First-principles data

With r2SCAN with spin–orbit coupling, we obtain for Fe3V2Nb (P4/mmm, No. 123) a mL(Nb) with spins along the c direction of -0.010 μ_B.
With r2SCAN with spin–orbit coupling, we obtain for FeZrHf (C2/m, No. 12) a local orbital moment on Hf with [−0.43 0 1] as the spin quantisation axis of -0.018 μ_B, a local orbital moment on Zr with [−0.43 0 1] as the spin quantisation axis of -0.009 μ_B, a local orbital moment on Fe with [−0.43 0 1] as the spin quantisation axis of 0.044 μ_B, a Hf orbital magnetic moment (spin quantization axis along b) of -0.009 μ_B and a Zr orbital magnetic moment (spin quantization axis along b) of -0.010 μ_B.
Calculations on PtPd3Fe2 (Cmcm, No. 63) with r2SCAN with spin–orbit coupling yield a mL(Pt) with spins along the c direction of 0.093 μ_B and a Pt orbital magnetic moment (spin quantization axis along b) of 0.100 μ_B.
Calculations on ScMnLiCl6 (P-31c, No. 163) with r2SCAN with spin–orbit coupling yield a mL(Mn) with spins along the c direction of 0.004 μ_B and an orbital magnetic moment of manganese with spins along [1 −1 0] of 0.004 μ_B.
Calculations on YIr2O6 (P-31m) with r2SCAN with spin–orbit coupling yield a mL(O) with spins along the c direction of 0.025 μ_B and an orbital magnetic moment of oxygen with spins along [1 −1 0] of 0.030 μ_B.
Calculations on Pt6VHf (P4/mmm, No. 123) with r2SCAN with spin–orbit coupling yield a mL(V) with spins along the c direction of 0.040 μ_B and an orbital moment per V atom (M ∥ a) of 0.011 μ_B.
Calculations on MnP2S6 (C2/c) with r2SCAN with spin–orbit coupling yield a local orbital moment on Mn with [−0.71 0 1] as the spin quantisation axis of 0.005 μ_B and a Mn orbital magnetic moment (spin quantization axis along b) of 0.005 μ_B.
With r2SCAN with spin–orbit coupling, we obtain for FeLa6As2 (P-62m, No. 189) an orbital moment per Fe atom (M ∥ a) of 0.038 μ_B.
With r2SCAN with spin–orbit coupling, we obtain for ZnAu2V (P4/mmm, No. 123) a mL(V) with spins along the c direction of 0.011 μ_B and an orbital moment per V atom (M ∥ a) of 0.005 μ_B.
With r2SCAN with spin–orbit coupling, we obtain for Ba2Fe2O5 (C2/c) a local orbital moment on Fe with [0.54 0 1] as the spin quantisation axis of 0.016 μ_B and a local orbital moment on Fe with [1 0 −0.57] as the spin quantisation axis of 0.016 μ_B.
Calculations on Pd2RhFe2 (C2/m, No. 12) with r2SCAN with spin–orbit coupling yield a local orbital moment on Fe with [1 0 0.44] as the spin quantisation axis of 0.066 μ_B, a local orbital moment on Rh with [1 0 0.44] as the spin quantisation axis of 0.069 μ_B, a local orbital moment on Pd with [1 0 0.44] as the spin quantisation axis of 0.037 μ_B, a Fe orbital magnetic moment (spin quantization axis along b) of 0.060 μ_B, a Rh orbital magnetic moment (spin quantization axis along b) of 0.064 μ_B and a Pd orbital magnetic moment (spin quantization axis along b) of 0.033 μ_B.
With r2SCAN with spin–orbit coupling, we obtain for FeGa2Al6 (P-62m) a mL(Fe) with spins along the c direction of 0.015 μ_B and an orbital magnetic moment of iron with spins along [210] of 0.020 μ_B.
Calculations on Mn2Te2Se (R-3m) with r2SCAN with spin–orbit coupling yield a mL(Mn) with spins along the c direction of 0.038 μ_B, a mL(Te) with spins along the c direction of 0.045 μ_B, an orbital moment per Mn atom (M ∥ a) of 0.039 μ_B and an orbital moment per Te atom (M ∥ a) of 0.053 μ_B.
With r2SCAN with spin–orbit coupling, we obtain for Pd3MnTi8 (P4/mmm, No. 123) a mL(Mn) with spins along the c direction of 0.013 μ_B and an orbital moment per Mn atom (M ∥ a) of 0.011 μ_B.
Calculations on RhMoV2 (P4/mmm, No. 123) with r2SCAN with spin–orbit coupling yield a mL(Rh) with spins along the c direction of 0.002 μ_B and an orbital moment per Rh atom (M ∥ a) of 0.001 μ_B.
With r2SCAN with spin–orbit coupling, we obtain for Pt4Co3Fe (Pmma, No. 51) a mL(Fe) with spins along the c direction of 0.073 μ_B and an orbital moment per Fe atom (M ∥ a) of 0.078 μ_B.
With r2SCAN with spin–orbit coupling, we obtain for RhCrV2 (P4/mmm, No. 123) a mL(Cr) with spins along the c direction of -0.003 μ_B.
Calculations on GaCoHf4 (I422, No. 97) with r2SCAN with spin–orbit coupling yield a mL(Hf) with spins along the c direction of -0.016 μ_B, an orbital magnetic moment of hafnium with spins along [110] of -0.012 μ_B and an orbital magnetic moment of cobalt with spins along [110] of 0.081 μ_B.
Calculations on ScMn6Si6 (P6/mmm) with r2SCAN with spin–orbit coupling yield a mL(Mn) with spins along the c direction of 0.021 μ_B and an orbital moment per Mn atom (M ∥ a) of 0.015 μ_B.
With r2SCAN with spin–orbit coupling, we obtain for RhNiCoNb (Pmmm, No. 47) a mL(Ni) with spins along the c direction of 0.010 μ_B.
With r2SCAN with spin–orbit coupling, we obtain for Nb6VFe (I4/mmm) an orbital magnetic moment of iron with spins along [110] of 0.045 μ_B and a mL(Fe) with spins along the c direction of 0.044 μ_B.
With r2SCAN with spin–orbit coupling, we obtain for VTiI6 (P-31m, No. 162) an orbital magnetic moment of vanadium with spins along [1 −1 0] of 0.007 μ_B and an orbital magnetic moment of iodine with spins along [1 −1 0] of 0.006 μ_B.
With r2SCAN with spin–orbit coupling, we obtain for Mn4BiSe8 (R-3m, No. 166) a mL(Bi) with spins along the c direction of -0.053 μ_B and an orbital moment per Bi atom (M ∥ a) of -0.043 μ_B.
With r2SCAN with spin–orbit coupling, we obtain for RhCoSc2 (P4/mmm, No. 123) a mL(Sc) with spins along the c direction of -0.007 μ_B and an orbital moment per Rh atom (M ∥ a) of 0.007 μ_B.